DFT (r2SCAN) run on (0 1 0)-oriented NTi3Zr surface [Cmcm] finished: surface energy = 1.80 J/m²